Simulation summary

## LaAgHg in P-6m2
r2SCAN results
mean atomic volume: 25 Å³/atom

## hexagonal Ba₅Al₅Bi in P6̄m2
r2SCAN results
mean atomic volume: 33 Å³/atom